Simulation summary

| crystal | symmetry | functional | result |
|---|---|---|---|
| DyMgSn | I4/mmm, No. 139 | DFT-r2SCAN | percentage lattice strain Δa/a at 1% volume dilatation 0.33; percentage lattice strain Δc/c at 1% volume dilatation 0.35 |
| Ir3Si4 | Pnma, No. 62 | DFT-r2SCAN | percentage lattice strain Δa/a at 1% volume dilatation 0.30; Δb/b (%) per 1% ΔV/V 0.35; percentage lattice strain Δc/c at 1% volume dilatation 0.36 |
| blossite (Cu2V2O7) | - | DFT-r2SCAN | percentage lattice strain Δa/a at 1% volume dilatation 1.00; Δb/b (%) per 1% ΔV/V 0.08; percentage lattice strain Δc/c at 1% volume dilatation -0.07 |
| ScAlO3 perovskite | Pnma, No. 62 | DFT-r2SCAN | percentage lattice strain Δa/a at 1% volume dilatation 0.24; Δb/b (%) per 1% ΔV/V 0.44; percentage lattice strain Δc/c at 1% volume dilatation 0.32 |
| ScMnGe | P-62m | DFT-r2SCAN | percentage lattice strain Δa/a at 1% volume dilatation 0.37; percentage lattice strain Δc/c at 1% volume dilatation 0.27 |
| thortveitite-type Sc2Ge2O7 | C2/m, No. 12 | DFT-r2SCAN | percentage lattice strain Δa/a at 1% volume dilatation 0.27; Δb/b (%) per 1% ΔV/V 0.47; percentage lattice strain Δc/c at 1% volume dilatation 0.31 |
| Zr3Cu4Si6 | I4/mmm | DFT-r2SCAN | percentage lattice strain Δa/a at 1% volume dilatation 0.30; percentage lattice strain Δc/c at 1% volume dilatation 0.40 |
| CdCl2 | R-3m, No. 166 | r2SCAN+rVV10 | percentage lattice strain Δa/a at 1% volume dilatation 0.14; percentage lattice strain Δc/c at 1% volume dilatation 0.72 |
| LiMgN | Pnma | DFT-r2SCAN | percentage lattice strain Δa/a at 1% volume dilatation 0.34; Δb/b (%) per 1% ΔV/V 0.31; percentage lattice strain Δc/c at 1% volume dilatation 0.35 |
| LaRu2Al2B | P4/mmm | DFT-r2SCAN | percentage lattice strain Δa/a at 1% volume dilatation 0.25; percentage lattice strain Δc/c at 1% volume dilatation 0.49 |
| Mo2BC | Cmcm | DFT-r2SCAN | percentage lattice strain Δa/a at 1% volume dilatation 0.34; Δb/b (%) per 1% ΔV/V 0.34; percentage lattice strain Δc/c at 1% volume dilatation 0.32 |
| Pb2ZrTiO6 | P4mm, No. 99 | DFT-r2SCAN | percentage lattice strain Δa/a at 1% volume dilatation 0.09; percentage lattice strain Δc/c at 1% volume dilatation 0.82 |
| BaSr2F6 | I4/mmm, No. 139 | DFT-r2SCAN | percentage lattice strain Δa/a at 1% volume dilatation 0.35; percentage lattice strain Δc/c at 1% volume dilatation 0.30 |
| Al2SbAs | P-4m2 | r2SCAN+rVV10 | percentage lattice strain Δa/a at 1% volume dilatation 0.34; percentage lattice strain Δc/c at 1% volume dilatation 0.32 |
| Ta3B2 | P4/mbm, No. 127 | DFT-r2SCAN | percentage lattice strain Δa/a at 1% volume dilatation 0.32; percentage lattice strain Δc/c at 1% volume dilatation 0.36 |
| LiNbO3-type MgTiO3 | R3c | DFT-r2SCAN | percentage lattice strain Δa/a at 1% volume dilatation 0.29; percentage lattice strain Δc/c at 1% volume dilatation 0.42 |
| Ni3Sn4 | C2/m, No. 12 | DFT-r2SCAN | percentage lattice strain Δa/a at 1% volume dilatation 0.35; Δb/b (%) per 1% ΔV/V 0.32; percentage lattice strain Δc/c at 1% volume dilatation 0.29 |
| LuSF | R-3m, No. 166 | DFT-r2SCAN | percentage lattice strain Δa/a at 1% volume dilatation 0.35; percentage lattice strain Δc/c at 1% volume dilatation 0.31 |
| Pt8In2As | P4/mmm | DFT-r2SCAN | percentage lattice strain Δa/a at 1% volume dilatation 0.33; percentage lattice strain Δc/c at 1% volume dilatation 0.34 |
| HfMoSi | Pnma, No. 62 | DFT-r2SCAN | percentage lattice strain Δa/a at 1% volume dilatation 0.30; Δb/b (%) per 1% ΔV/V 0.40; percentage lattice strain Δc/c at 1% volume dilatation 0.30 |
| Sn7GeO16 | Immm | DFT-r2SCAN | percentage lattice strain Δa/a at 1% volume dilatation 0.41; Δb/b (%) per 1% ΔV/V 0.42; percentage lattice strain Δc/c at 1% volume dilatation 0.17 |
| AlTi2O5 | Cmcm | r2SCAN+U | percentage lattice strain Δa/a at 1% volume dilatation 0.23; Δb/b (%) per 1% ΔV/V 0.31; percentage lattice strain Δc/c at 1% volume dilatation 0.47 |
| Sr2MgOsO6 | I4/m, No. 87 | DFT-r2SCAN | percentage lattice strain Δa/a at 1% volume dilatation 0.34; percentage lattice strain Δc/c at 1% volume dilatation 0.31 |
| ZnBeSe2 | I-42d, No. 122 | DFT-r2SCAN | percentage lattice strain Δa/a at 1% volume dilatation 0.32; percentage lattice strain Δc/c at 1% volume dilatation 0.35 |
| Zr3Ti2Ga3 | P63/mcm, No. 193 | DFT-r2SCAN | percentage lattice strain Δa/a at 1% volume dilatation 0.30; percentage lattice strain Δc/c at 1% volume dilatation 0.40 |
| ZnTa2O6 | P42/mnm | DFT-r2SCAN | percentage lattice strain Δa/a at 1% volume dilatation 0.39; percentage lattice strain Δc/c at 1% volume dilatation 0.21 |
| NbP2 | C2/m | DFT-r2SCAN | percentage lattice strain Δa/a at 1% volume dilatation 0.27; Δb/b (%) per 1% ΔV/V 0.43; percentage lattice strain Δc/c at 1% volume dilatation 0.32 |
| Y3CuGeS7 | P63, No. 173 | DFT-r2SCAN | percentage lattice strain Δa/a at 1% volume dilatation 0.14; percentage lattice strain Δc/c at 1% volume dilatation 0.72 |
| Nb7Co6 μ phase | - | DFT-r2SCAN | percentage lattice strain Δa/a at 1% volume dilatation 0.32; percentage lattice strain Δc/c at 1% volume dilatation 0.37 |
| ZrMnSi | Pnma | DFT-r2SCAN | percentage lattice strain Δa/a at 1% volume dilatation 0.32; Δb/b (%) per 1% ΔV/V 0.30; percentage lattice strain Δc/c at 1% volume dilatation 0.38 |
| Rb2CaH4 | I4/mmm | DFT-r2SCAN | percentage lattice strain Δa/a at 1% volume dilatation 0.32; percentage lattice strain Δc/c at 1% volume dilatation 0.36 |
| pilsenite (Bi4Te3) | - | r2SCAN+rVV10 | percentage lattice strain Δa/a at 1% volume dilatation 0.20; percentage lattice strain Δc/c at 1% volume dilatation 0.61 |